crystal	system	functional	remark	binding energy offset of the tantalum 4f7/2 photoemission peak from the substrate's own peak [eV]	Ta 4f7/2 core-level shift excluding final-state screening, relative to the same line of the substrate [eV]	Ta 4f7/2 core-level shift from the substrate line (final-state part only) [eV]
TaN(100) (cubic, clean, distorted)	surface Ta atom (bonded to 5 N, and to N of the adsorbate; 0.6 Å below the adsorbate-free surface's top heavy atom) beside intact adsorbed HNMe2, adsorbate coverage of 0.65 per nm²	r²SCAN ΔSCF on r²SCAN+rVV10 geometries	its lab check passed, but had no case like this; the thin slab distorts; the surface is metastable, as it has a lower form; the slab is probably too thin, so it may be 0.4 eV off	-0.11	-0.21	0.10